Task: estimate the rev-vdW-DF2 on r2SCAN+rVV10 geometries result for one chromium atom on an unsupported 1H-MoS2 monolayer with two neighbouring columns of sulfur removed (remark: not checked against measurements; assumes that the spin changes freely).
Answer: barrier to pass through the sheet from where it lands 1.48 eV

Task: estimate the PBEsol ΔSCF on r2SCAN geometries result for an As dopant on a Si site in quartz (silicon(IV) oxide) (P3221) (charge +1, atom: Si with 4 O at 1.60 to 1.68 Å, 3.1 Å from the defect) (remark: such values missed their lab check; the frozen core may make Si's shifts 10 to 20% too large).
Answer: core-level Si 2p binding-energy shift (relative to the perfect crystal) 1.17 eV

Q: What does LAK + Boltzmann transport with a constant mean free path give for tetragonal GaPPt5 (P4/mmm) (cell and coordinates from the r²SCAN meta-GGA) (remark: the same calculation in r2SCAN missed its lab check; the lattice has imaginary phonons at 295 K in one or more functionals; a component's sign depends on the scattering that is assumed)?
A: The ordinary weak-field Hall coefficient at 295 K (negative if electron-like) (field along a) is -3.20 ×10⁻¹⁰ m³/C, the ordinary weak-field Hall coefficient at 295 K (negative if electron-like) (field along c) is 23.5 ×10⁻¹⁰ m³/C and the ordinary weak-field Hall coefficient at 295 K (negative if electron-like) (averaged over directions) is 5.69 ×10⁻¹⁰ m³/C.

Q: What does PBE0-D3(BJ)//ωB97X-D3(BJ) give for ion-pair production in the gas phase (e + S2Cl2 → SSCl⁺ + Cl⁻ + e) (parent molecule: disulfur dichloride) (remark: not checked against measurements)?
A: The thermochemical threshold energy at 0 K is 7.86 eV.

Q: What does DD-PBE0 on HSE06 geometries give for a pair made of a vacancy and a substitutional Al dopant in elemental silicon (charge 0, spin 1/2, about C2h symmetry, nucleus: Si with 3 Si at 2.35 to 2.40 Å and 1 Al at 2.78 Å, 3.69 Å from the atom with the most spin, mean of 4 alike) (remark: sensitive to the k-mesh; rough, as it's sensitive to the k-mesh; the isotropic part lacks core polarization)?
A: The isotropic ²⁹Si hyperfine coupling a is -38.6 MHz and the axial ²⁹Si hyperfine coupling b (A∥ = a + 2b) is -5.72 MHz.

Task: estimate the PBEsol on rescaled r2SCAN geometries result for a substrate-free layer, 0.39 nm thick, parallel to the (001) plane of tetragonal moly disilicide (I4/mmm) (3-atomic-layer slab, both surfaces Si-terminated, unrelaxed spacing of 1.29 Å to the subsurface Mo layer, T = 300 K, transport along [110]) (remark: not checked against measurements; the relaxation wasn't fully converged; functionals differ widely on its moments).
Answer: ballistic conductance per width 7.77 G₀/nm, ballistic conductance per cross-sectional area 1.54 ×10¹⁵ S/m², ratio to the bulk's ballistic conductance per area 12.7 and ratio to the bulk's conductivity (at the same constant relaxation time) 11.4

Q: What does ωB97M-V//ωB97X-D3(BJ) give for the gas-phase ion-pair formation e⁻ + ZnHEt → ZnEt⁺ + H⁻ + e⁻ (remark: not checked against measurements)?
A: The thermochemical threshold energy at 0 K is 9.56 eV.

Q: What does ωB97M-V//ωB97X-D3(BJ) give for the reaction SbOCl(g) + e⁻ → SbCl⁺(g) + O(g) + 2e⁻ (remark: not checked against measurements)?
A: The thermochemical threshold energy at 0 K is 12.69 eV.